compound	space group	case	method	result
thortveitite-type Mg2As2O7	-	biaxial ε∥ = +2%, (001) plane	PBE	maximum first-shell bond length around magnesium 2.272 angstrom; out-of-plane strain normal to (001) -1.712 %
perovskite MgGeO3	Pnma	biaxial ε∥ = +0.5%, (001) plane	PBEsol	maximum first-shell bond length around magnesium 2.109 angstrom; out-of-plane strain normal to (001) -0.334 %
Mg5ZnO6	C2/m	biaxial ε∥ = -1%, (001) plane	PBE	maximum first-shell bond length around magnesium 2.127 angstrom; out-of-plane strain normal to (001) 0.486 %
Na4Mg2SeS3	Fmm2	[010] axis strained uniaxially by +3%	PBEsol	maximum first-shell bond length around magnesium 2.698 angstrom; mean strain normal to the load axis -0.915 %
MgPb2S2Se	Imm2	biaxial ε∥ = -4.5%, (001) plane	PBEsol	maximum first-shell bond length around magnesium 2.807 angstrom; out-of-plane strain normal to (001) 3.527 %
MgCd2ZnO4	Cm	[100] axis strained uniaxially by -2.25%	PBEsol	maximum first-shell bond length around magnesium 2.042 angstrom; mean strain normal to the load axis 0.924 %
Ca3MgF8	Cmmm	-	PBE	maximum first-shell bond length around magnesium 2.298 angstrom
NaMgBO3	C2/c	-0.5% uniaxial strain along [100]	PBE	maximum first-shell bond length around magnesium 2.137 angstrom; mean strain normal to the load axis 0.072 %
BaCaMg2Zn2	Amm2	biaxial ε∥ = -1%, (100) plane	PBE	maximum first-shell bond length around magnesium 3.617 angstrom; out-of-plane strain normal to (100) 0.616 %
CaMgH4	P21/m	biaxial ε∥ = -0.75%, (010) plane	PBE	maximum first-shell bond length around magnesium 2.175 angstrom; out-of-plane strain normal to (010) 0.449 %
MgZn5O6	C222	[001] axis strained uniaxially by +3%	PBEsol	maximum first-shell bond length around magnesium 1.970 angstrom; mean strain normal to the load axis -1.288 %
MgSiO3	Cm	biaxial ε∥ = -0.75%, (100) plane	PBEsol	maximum first-shell bond length around magnesium 2.297 angstrom; out-of-plane strain normal to (100) 2.398 %
MgV2O6	C2/m	[100] axis strained uniaxially by -0.8%	PBEsol	maximum first-shell bond length around magnesium 2.187 angstrom; mean strain normal to the load axis 0.026 %
MgZrTa2O8	Cm	biaxial ε∥ = +3%, (001) plane	PBE	maximum first-shell bond length around magnesium 2.209 angstrom; out-of-plane strain normal to (001) -1.591 %
MgZn2O3	C2/m	[100] axis strained uniaxially by -0.8%	PBEsol	maximum first-shell bond length around magnesium 2.117 angstrom; mean strain normal to the load axis 0.234 %
MgCd4O5	Cm	at 10 GPa	PBEsol	maximum first-shell bond length around magnesium 1.940 angstrom; ΔV/V0 -7.606 %
Mg2ZnO3	C2/m	biaxial ε∥ = -3%, (001) plane	PBEsol	maximum first-shell bond length around magnesium 2.138 angstrom; out-of-plane strain normal to (001) 2.292 %
MgZn6O7	Imm2	biaxial ε∥ = +2%, (001) plane	PBE	maximum first-shell bond length around magnesium 1.996 angstrom; out-of-plane strain normal to (001) -3.068 %
MgSe2O5	C2/c	[001] axis strained uniaxially by -1.2%	PBEsol	maximum first-shell bond length around magnesium 2.126 angstrom; mean strain normal to the load axis 0.242 %
Mg2CuO3	Immm	+1.6% uniaxial strain along [010]	PBE	maximum first-shell bond length around magnesium 2.156 angstrom; mean strain normal to the load axis -0.509 %
Mg2CdZnO4	C2/m	-1% biaxial strain in the (100) plane	PBEsol	maximum first-shell bond length around magnesium 2.207 angstrom; out-of-plane strain normal to (100) 0.796 %
MgZr2O5	Cmcm	biaxial ε∥ = -1.5%, (001) plane	PBEsol	maximum first-shell bond length around magnesium 2.255 angstrom; out-of-plane strain normal to (001) 1.143 %
BaMg14Ga	Amm2	+1% biaxial strain in the (010) plane	LDA	maximum first-shell bond length around magnesium 3.466 angstrom; out-of-plane strain normal to (010) -0.823 %
Mg3PAs	Cmme	[001] axis strained uniaxially by +1.2%	PBEsol	maximum first-shell bond length around magnesium 2.685 angstrom; mean strain normal to the load axis -0.281 %